First-principles data

PBE run on Ti2RuIrO8 [Cmm2], -3% uniaxial strain along [010] finished: near-Fermi-level density of states (DOS, window half-width ≈ 0.4 eV) = 0.423 states/eV per atom, spin polarization near the Fermi level = -1.99 %, maximum atom-resolved spin moment = 0.487 Bohr magnetons, elastic strain energy = 9.992 meV per atom, uniaxial tensile stress (negative in compression) = -9.649 GPa
rSCAN run on HfN6Zr5 [P-6m2] finished: near-Fermi-level density of states (DOS, window half-width ≈ 0.4 eV) = 0.253 states/eV per atom
PBEsol run on CN2Ti3 [C2/m] finished: near-Fermi-level density of states (DOS, window half-width ≈ 0.4 eV) = 0.347 states/eV per atom
rev-vdW-DF2 run on I2MoP2W [Pmc21], at a pressure of 4 GPa finished: near-Fermi-level density of states (DOS, window half-width ≈ 0.4 eV) = 0.554 states/eV per atom
PBE run on Au2CuSn3 [C2/m], -1% uniaxial strain along [010] finished: near-Fermi-level density of states (DOS, window half-width ≈ 0.4 eV) = 0.373 states/eV per atom, uniaxial tensile stress (negative in compression) = -0.324 GPa
PBE+rVV10L run on CoMn [P4/mmm], lattice fixed to that of MnPd finished: near-Fermi-level density of states (DOS, window half-width ≈ 0.4 eV) = 1.589 states/eV per atom, spin polarization near the Fermi level = -56.16 %, maximum atom-resolved spin moment = 3.582 Bohr magnetons
optB88-vdW run on InCuS [Pma2] finished: near-Fermi-level density of states (DOS, window half-width ≈ 0.4 eV) = 0.194 states/eV per atom
RPBE run on N6Nb2V3Zr [P3m1], +1% axial strain in the [0001] direction finished: near-Fermi-level density of states (DOS, window half-width ≈ 0.4 eV) = 0.419 states/eV per atom, elastic strain energy = 1.613 meV per atom, uniaxial tensile stress (negative in compression) = 5.283 GPa
PBEsol run on cubic NZr finished: near-Fermi-level density of states (DOS, window half-width ≈ 0.4 eV) = 0.317 states/eV per atom, polycrystalline shear modulus in the Voigt-Reuss-Hill approximation = 162.9 GPa, isotropic Young's modulus in the Voigt–Reuss–Hill (VRH) scheme = 406.9 GPa, polycrystalline Poisson's ratio ν (Hill average) = 0.249, speed of sound (longitudinal, polycrystalline) = 8.116 km s⁻¹, transverse wave speed c_T in a polycrystalline solid = 4.693 km s⁻¹ [measured: shear modulus = 159 GPa (NaCl type), Young's modulus = 510 GPa (fcc), Poisson's ratio = 0.25]
PBE run on Cu3Ni5Sn4 [P3m1] finished: near-Fermi-level density of states (DOS, window half-width ≈ 0.4 eV) = 0.393 states/eV per atom
PBE run on S2W [Pa-3] finished: near-Fermi-level density of states (DOS, window half-width ≈ 0.4 eV) = 1.034 states/eV per atom
PBE run on skutterudite LaP12Ru4, -1.5% equibiaxial strain in (001) finished: near-Fermi-level density of states (DOS, window half-width ≈ 0.4 eV) = 0.176 states/eV per atom, elastic strain energy = 7.390 meV per atom, average in-plane stress (σ_xx + σ_yy)/2 (tensile > 0) = -5.174 GPa